Calculated properties

* t-HfO2 (101) slab in vacuum (P42/nmc, 6 cation layers), indexed on a 3.6 × 3.6 × 5.2 Å cell, bare, doped with 2 Dy for Hf and 1 O vacancy per 45 Å² cell, dopants in the middle layers: one-shot HSE06 on r2SCAN+rVV10 orbitals and geometries (remark: not checked against measurements; the doped film is only metastable) solution energy (taking up bixbyite Dy2O3 and giving off monoclinic HfO2) -0.247 eV per Dy